DFT results

Crystal & Symmetry & Case & Functional & Magnetization M [Bohr magnetons per atom] \\
\hline
Fe-Co-Rh compound FeCo$_2$Rh & I4/mmm, tetragonal & - & BLYP & 1.48 \\
Fe3AlGe2 & P6/mmm & spins alternating (0001) planes & DFT-PBEsol & 0.00 \\